Simulation summary

compound, symmetry, case, functional, remark, result
Cd3MgSe3Te(11-20), P3m1, film thickness 4.4 Å, HISS, -, theoretical energy gap 3.5 eV
Y6SbP2S3, P-1, "Se replacing S (SeS) (site 2 of 2), on 1 of 9 sublattice sites", WC, -, DOS within ~0.4 eV of E_F 0.327 states/eV per atom
InPd2La3Mg3(10-10), P-62m, film thickness 19.6 Å, DFT-PBEsol, -, DOS within ~0.2 eV of E_F 0.784 states/eV per atom
Al2Ti3Hf2C3, R-3m, -, DFT-r2SCAN, -, DOS within ~0.4 eV of E_F 0.307 states/eV per atom
SnCr4S8(001), F-43m, film thickness 10.0 Å, DFT-r2SCAN, -, largest local spin magnetic moment μ_spin 2.890 Bohr magnetons
CoFeLaAsN, Cmc2_1, -, DFT-PBEsol, -, net magnetization 0.1 μB per atom
InIr2O6, P-31m, "neutral He interstitial (He_i), relative to the pure elements, supercell of 27 atoms", DFT-PBEsol, doubtful, E_f 1.2 eV
Zr4Mg3(0001), P6_3/m, film thickness 7.5 Å, DFT-HSE06, -, DOS within ~0.2 eV of E_F 0.790 states/eV per atom